Computed values

* HfRu2Si2 (I4/mmm), Ge substituting for Si, 1 in 10: rMS-RPBEl near-Fermi-level density of states (DOS, window half-width ≈ 0.4 eV) 0.377 states/eV per atom
* Fe6Co (R-3m), neutral C interstitial (C_i), calculated in a cell of 28 atoms: GAM near-Fermi-level density of states (DOS, window half-width ≈ 0.4 eV) 0.539 states/eV per atom, spin polarisation of the electronic states near the Fermi level -44.03 %, total magnetic moment per cell 68.5 Bohr magnetons, largest local magnetic moment (spin contribution) 2.742 Bohr magnetons
* Ir2RhGa6 (P-3m1), neutral Ir vacancy (V_Ir), calculated in a cell of 36 atoms: WC near-Fermi-level density of states (DOS, window half-width ≈ 0.4 eV) 0.430 states/eV per atom
* Ba2ZrFeO6 (I4/mmm), neutral O vacancy, 30-atom cell: GAM near-Fermi-level density of states (DOS, window half-width ≈ 0.4 eV) 0.123 states/eV per atom, spin polarisation of the electronic states near the Fermi level 86.23 %, total magnetic moment per cell 14 Bohr magnetons, largest local magnetic moment (spin contribution) 3.885 Bohr magnetons
* Y2Ru2BSi2 (C2/m), Cl at the B position (Cl_B), 1 out of 4: PBEsol near-Fermi-level density of states (DOS, window half-width ≈ 0.4 eV) 0.485 states/eV per atom
* Zr2PdZn2 (P4/mbm), neutral Zn-on-Pd antisite, 30-atom cell: GAM near-Fermi-level density of states (DOS, window half-width ≈ 0.4 eV) 0.810 states/eV per atom
* La2BiO2 (I4/mmm): HSE06 near-Fermi-level density of states (DOS, window half-width ≈ 0.4 eV) 0.135 states/eV per atom
* ikunolite (Bi4S3): r2SCAN+D3(BJ) near-Fermi-level density of states (DOS, window half-width ≈ 0.4 eV) 0.172 states/eV per atom
* CaZn2Al2 (I4/mmm), neutral Ca vacancy (V_Ca), calculated in a cell of 25 atoms: r²SCAN near-Fermi-level density of states (DOS, window half-width ≈ 0.4 eV) 0.366 states/eV per atom
* TiMo2Al8 (Cm), Ta at the Ti position (Ta_Ti), 1 out of 5: r²SCAN near-Fermi-level density of states (DOS, window half-width ≈ 0.4 eV) 0.379 states/eV per atom
* WTiSiGe3 (C2), neutral Si antisite on the Ge site (Si_Ge) (next to 7 Ge, 2 Si, 2 Ti and 3 W), calculated in a cell of 36 atoms: HSE06 near-Fermi-level density of states (DOS, window half-width ≈ 0.4 eV) 0.270 states/eV per atom
* Ba2PtPdGa6 (R-3m): vdW-DF2 near-Fermi-level density of states (DOS, window half-width ≈ 0.4 eV) 0.337 states/eV per atom
* Ti3VCo4 (P4/mmm), Mg at the Ti position (Mg_Ti) (14-fold site), 1 out of 12: r²SCAN near-Fermi-level density of states (DOS, window half-width ≈ 0.4 eV) 0.598 states/eV per atom, spin polarisation of the electronic states near the Fermi level 69.49 %, largest local magnetic moment (spin contribution) 1.389 Bohr magnetons
* Y2ScRh3 (P4/mmm): PBEsol near-Fermi-level density of states (DOS, window half-width ≈ 0.4 eV) 0.473 states/eV per atom
* FeCoAl12 (Amm2), neutral Co antisite on the Al site (Co_Al) (next to 10 Al and 1 Fe), calculated in a cell of 28 atoms: TM near-Fermi-level density of states (DOS, window half-width ≈ 0.4 eV) 0.360 states/eV per atom
* CaCu4P2 (R-3m), Si at the P position (Si_P), 1 out of 8: r²SCAN near-Fermi-level density of states (DOS, window half-width ≈ 0.4 eV) 0.207 states/eV per atom
* ordered Hf0.8Zr0.2S1.8Te0.2 (P3m1), neutral S vacancy (V_S) (site 8 of 9), calculated in a cell of 45 atoms: HSE06+D3(BJ) near-Fermi-level density of states (DOS, window half-width ≈ 0.4 eV) 0.242 states/eV per atom
* rocksalt NpP, Nb at the Np position (Nb_Np), 1 out of 16: LDA near-Fermi-level density of states (DOS, window half-width ≈ 0.4 eV) 2.874 states/eV per atom, spin polarisation of the electronic states near the Fermi level 79.35 %, total magnetic moment per cell 51.38 Bohr magnetons, largest local magnetic moment (spin contribution) 3.024 Bohr magnetons
* Mo2GaC (R3m), F at the C position (F_C), 1 out of 7: r²SCAN near-Fermi-level density of states (DOS, window half-width ≈ 0.4 eV) 0.527 states/eV per atom
* W3ReSe7Te (Pm): HSEsol near-Fermi-level density of states (DOS, window half-width ≈ 0.4 eV) 0.174 states/eV per atom
* YNi2Zn (Pmma), Pd at the Ni position (Pd_Ni) (11-fold site), 6.25% Pd doping: r²SCAN near-Fermi-level density of states (DOS, window half-width ≈ 0.4 eV) 0.665 states/eV per atom
* TiVRu4Ni2 (Cmmm): r2SCAN+rVV10 near-Fermi-level density of states (DOS, window half-width ≈ 0.4 eV) 0.834 states/eV per atom, mixing energy relative to VRu2Ni and TiRu2Ni in the P4/mmm structure -3.066 meV per atom
* Ir2Al3 (P-3m1), neutral Ir vacancy, 45-atom cell: HSE06 near-Fermi-level density of states (DOS, window half-width ≈ 0.4 eV) 0.392 states/eV per atom
* ThOsSi3 (I4mm), neutral Th antisite on the Os site (Th_Os), calculated in a cell of 25 atoms: r2SCAN-L near-Fermi-level density of states (DOS, window half-width ≈ 0.4 eV) 0.509 states/eV per atom